## Au1 Pt2 Zn1 (#15)
r2SCAN results
formation enthalpy: -0.23 eV per atom

## L12 MnPt3 (#221), Ga_{Mn} defect, 1 in 8
HSE06 results
density of electronic states g(E) within roughly 0.4 eV on either side of the Fermi level: 0.509 states/eV per atom
spin polarization near the Fermi level: 8.85 %
total spin magnetic moment of the cell: 35.72 Bohr magnetons
largest local spin magnetic moment μ_spin: 4.354 Bohr magnetons

## Al4 As4 In1 P1 (#8), (010) facet, 8.1 Å film
optB86b-vdW results
E_vac − E_CBM: 4.25 eV

## Al5 As4 In1 P2 (#156), Al_{In}^{0} defect, 48-atom cell, from the pure elements
vdW-DF2 results
remark: doubtful: it includes the strain energy of another functional's geometry
defect formation energy: -1.84 eV

## Ag3 Ba1 O6 Sr2 (#12)
MACE-MPA-0 (machine-learned potential) results
G_VRH: 40.28 GPa
Young's modulus E in the Hill approximation: 103.2 GPa
maximum zone-centre vibrational frequency of the computational cell: 463.7 cm-1
ΔH_mix relative to SrAgO2 (P4/mmm) and BaAgO2 (P4/mmm): 7.175 meV/atom
Hill-averaged Poisson ratio: 0.281
longitudinal acoustic velocity (polycrystalline average): 4.586 km/s

## ordered Sn0.25Ge0.75O2 (#10), Ga_{Sn} defect, 1 in 4
PET-MAD-S 1.6 (machine-learned potential) results
substitution energy: 0.31 eV

## TiSiO4 (P21/c)
rigid-ion Morse (force field) results
atomic volume: 9.4 Å^3/atom

## C1 Hf1 N1 Nb1 (#156), (11-20) facet, 4.7 Å film
r2SCAN results
avg. NN distance r_NN: 2.067 angstrom
slab thickness between the outermost nuclei: 3.089 angstrom
minimum interatomic distance: 1.987 angstrom

## O1 Sn1 (#29)
r²SCAN+rVV10 results
length of lattice vector a: 5.342 angstrom
lattice parameter b: 5.619 angstrom
c: 5.069 angstrom
theoretical density: 5.881 g/cc
avg. NN distance r_NN: 2.102 angstrom
average layer spacing d_avg: 5.619 angstrom
expt.: O1 Sn1 (tetragonal, P4/nmm): density 6.446 g/cm³ (273 K)

## Al1 As2 Hf6 (#189), (10-10) facet, 6.3 Å film
HSE06 results
remark: doubtful: it includes the strain energy of another functional's geometry
surface energy γ: 1.83 J/m²

## C4 Nb1 Ta2 V1 (#166), W_{Nb} defect, 1 in 4
r²SCAN+rVV10 results
density of electronic states g(E) within roughly 0.4 eV on either side of the Fermi level: 0.367 states/eV per atom

## Ta1 W7 (#115)
EAM (force field) results
G_VRH: 125.2 GPa
Young's modulus E in the Hill approximation: 323.5 GPa
maximum zone-centre vibrational frequency of the computational cell: 273.6 cm-1
enthalpy of mixing ΔH_mix with respect to pure Pm-3n tantalum and Pm-3n tungsten: -16.70 meV/atom
Hill-averaged Poisson ratio: 0.292
longitudinal acoustic velocity (polycrystalline average): 4.847 km/s

## Pd2 Sc1 Y1 (#225), Y_{Sc}^{0} defect, 32-atom cell
r2SCAN results
average displacement of first-nearest-neighbor atoms away from the defect site: 0.071 angstrom
greatest distance moved by any host atom: 0.071 angstrom

## Hf2 Mo1 Pt1 Si2 (#26), Ga_{Si} defect (site 1 of 2), 1 in 8
r2SCAN results
length of lattice vector a: 3.969 angstrom
lattice parameter b: 7.686 angstrom
c: 6.483 angstrom
average distance from the dopant site to its 9 nearest neighbors: 2.728 angstrom
relative change in mean atomic volume: 0.828 %

## ZrMnGe2 (P4/nmm)
r2SCAN results
calculated band gap E_g: 0.00 eV

## Ga1 Ti3 (#223), Ge_{Ga} defect, 1 in 8
PBEsol results
substitution energy: -0.45 eV

## Ta3Ru2Al (P4/mmm), (110) surface, 6.3 Å film
LDA results
remark: doubtful: it includes the strain energy of another functional's geometry
surface energy γ: 2.44 J/m²

## Au7CuIn2Sb2 (C2/m), neutral Cu-on-In antisite, 24-atom cell
PBEsol results
density of electronic states g(E) within roughly 0.4 eV on either side of the Fermi level: 0.412 states/eV per atom

## hR24-WB3, P_{B} defect, 1 in 24
PBEsol results
density of electronic states g(E) within roughly 0.4 eV on either side of the Fermi level: 0.159 states/eV per atom

## Ge2 Hf1 N8 Si3 (#166), N_{i}^{0} defect, 28-atom cell
r2SCAN results
calculated electronic gap between occupied and empty levels: 0.350 eV

## ordered Sn0.1Ge0.1Si0.8 (#8)
r2SCAN results
atomic volume: 21.6 Å^3/atom

## CeRh2B2C (I4/mmm), (100) surface, 5.7 Å film
BEEF-vdW results
remark: doubtful: it includes the strain energy of another functional's geometry
surface energy γ: 2.01 J/m²

## N4 Y1 Zr3 (#221), Sc_{Zr} defect, 1 in 12
BEEF-vdW results
density of electronic states g(E) within roughly 0.4 eV on either side of the Fermi level: 0.295 states/eV per atom

## La5Pb2O12 (C2/m)
HSE12 results
calculated band gap E_g: 0.00 eV

## Bi2 Mn1 S4 (#2)
PBEsol+DMFT results
remark: not the ground state
largest long-lived d-shell local moment in the paramagnetic state: 4.779 Bohr magnetons
max. d-shell μ_inst: 4.802 Bohr magnetons

## Al5 Ba2 In1 Mn2 (#139)
PBEsol results
G_VRH: 47.05 GPa
Young's modulus E in the Hill approximation: 115.6 GPa
maximum zone-centre vibrational frequency of the computational cell: 411.9 cm-1
ΔH_mix relative to BaMnAl3 (Pm-3m) and BaMnIn3 (Pm-3m): 14.21 meV/atom
Hill-averaged Poisson ratio: 0.229
longitudinal acoustic velocity (polycrystalline average): 5.258 km/s

## Au3 Bi1 Sb2 Sn3 (#1)
r2SCAN results
formation enthalpy: 0.01 eV per atom

## In8 S2 Se1 Te1 (#8)
PET-OMAD-S (machine-learned potential) results
bulk elastic modulus: 37 GPa

## Ag2CdGeSe3Te (Cm), (010) surface, 12.6 Å film
HISS results
E_vac − E_CBM: 4.44 eV

## In3 Te4 (#166), Co_{In} defect (site 1 of 2), 1 in 12
HSE06 results
density of electronic states g(E) within roughly 0.4 eV on either side of the Fermi level: 0.259 states/eV per atom

## As1 Pd1 Rh1, (10-10) film, about 11 Å thick (on the ordered crystal's own axes), with Cu for the outermost Pd
r2SCAN results
electron work function: 4.66 eV

## MnNiSn (F-43m), (110) surface, 4.1 Å film
HSE06 results
density of electronic states g(E) within roughly 0.2 eV on either side of the Fermi level: 0.462 states/eV per atom
largest local spin magnetic moment μ_spin: 4.296 Bohr magnetons